Calculated properties

| Compound | Space group | Case | Method | Remark | Result | experiment |
|---|---|---|---|---|---|---|
| SrCuMg14O16 | Pmmm | - | r2SCAN+U | - | shear modulus 112 GPa; Young modulus 270 GPa | - |
| Nd2Pd2Ag | P4/mbm | - | r²SCAN | - | bulk modulus 81 GPa | - |
| ScHf3N4 | Cmmm | - | r²SCAN | - | ΔE_f -2.03 eV/atom | - |
| Bi2O2(SO3) | P1 | (20-1) surface | r²SCAN | - | specific surface energy 0.40 J/m^2 | - |
| Ti4MoSe4 | I4/m | - | r²SCAN | - | net magnetic moment μ 0.00 μB per atom | - |
| Cd2GeSe4 | I-42m | - | Boltzmann equation in r2SCAN+rVV10 | - | proportion of κ_L due to wave-like phonon tunnelling at 300 K (Boltzmann equation, r2SCAN) 2.48 %; ratio of maximum to minimum directional lattice thermal conductivity at 300 K from the Boltzmann transport equation with the r2SCAN functional 1.51; lowest principal lattice thermal conductivity at 300 K from the phonon Boltzmann equation with r2SCAN force constants 2.35 W/(m·K); average frequency-normalised phonon linewidth at 300 K (Boltzmann transport, r2SCAN) 2.04 %; mean phonon thermal conductivity κ_ph at 300 K calculated using r2SCAN with van der Waals corrections 2.75 W/(m·K) | - |
| La2NI | P63/mmc | - | r2SCAN, with independent particles | - | film k at 365 nm 0.68; film RI at 365 nm 2.54 | - |
| AgMnVO4 | Pnma | - | r2SCAN+U | without LO-TO splitting | highest Γ-point phonon frequency 866 cm-1 | - |
| GdCuW2O8 | P-1 | temperature: 300, mass of: Cu, mass: 7.0 | Boltzmann equation in r2SCAN+U, with Cu's mass set to 7 | without scattering by spins | b-axis κ_L at 300 K (r2SCAN+U, phonon BTE, one element's mass altered) 1.71 W/(m·K); κ_ph ∥ c (300 K, phonon BTE, r2SCAN+U, mass of one atomic species changed) 1.54 W/(m·K) | - |
| rock-salt ZnO | - | - | B3LYP | - | calculated minimum direct band gap 3.98 eV; density ρ 6.70 g/cm3; energy relative to the most stable decomposition products 204 meV/atom | density = 6.91 g/cm³ (rock salt); ZnO (adamantine, P63mc): band gap = 3.3 eV (300 K) |
| marcasite-type RuAs2 | Pnnm | - | HSE06, of the electrons alone, at long wavelengths | - | birefringence Δn 0.490; refractive index 4.061 | - |
| LuBiS3 | R3c | - | r²SCAN | - | average volume per atom 25.6 Å3/atom | - |
| Ca3Pt3Al | Cmcm | - | r²SCAN | - | average volume per atom 21.9 Å3/atom | - |
| Ca3SnF2 | Pnma | - | r²SCAN | - | density ρ 3.35 g/cm3; energy relative to the most stable decomposition products 8 meV/atom; E_coh 4.38 eV/atom | - |
| pauflerite (VO(SO4)) | - | - | r2SCAN+U | - | net magnetic moment μ 0.00 μB per atom | - |
| Sr2V3O9 | Cc | - | r2SCAN+U | - | frequency of the softest optical mode at the Brillouin-zone center 36 cm-1 | - |
| V5S8 | C2/m | - | r²SCAN | - | bulk modulus 71 GPa | - |
| SiTeS | P21/c | - | r²SCAN | - | bulk modulus 9 GPa | - |
| Mg3Ir2P2 | Cmcm | - | r²SCAN | - | ΔE_f -0.66 eV/atom | - |
| Ca2Cu2Ga | Immm | - | r²SCAN | - | average volume per atom 20.4 Å3/atom | - |
| CsLuCdTe3 | Cmcm | - | r2SCAN+rVV10 | - | density ρ 6.16 g/cm3; energy relative to the most stable decomposition products -13 meV/atom; E_coh 3.61 eV/atom | density = 6.106 g/cm³ (orthorhombic, calculated from X-ray cell) |
| In5As3Se3 | Cm | (101) surface | r2SCAN+rVV10 | - | specific surface energy 0.64 J/m^2 | - |
| AgMgInTe3 | Cm | - | Boltzmann equation in r2SCAN+rVV10 | - | proportion of κ_L due to wave-like phonon tunnelling at 300 K (Boltzmann equation, r2SCAN) 3.23 %; ratio of maximum to minimum directional lattice thermal conductivity at 300 K from the Boltzmann transport equation with the r2SCAN functional 1.31; lowest principal lattice thermal conductivity at 300 K from the phonon Boltzmann equation with r2SCAN force constants 1.56 W/(m·K); average frequency-normalised phonon linewidth at 300 K (Boltzmann transport, r2SCAN) 3.07 %; mean phonon thermal conductivity κ_ph at 300 K calculated using r2SCAN with van der Waals corrections 1.77 W/(m·K) | - |
| γ-MoC | P-6m2 | - | r²SCAN | - | average volume per atom 10.3 Å3/atom | - |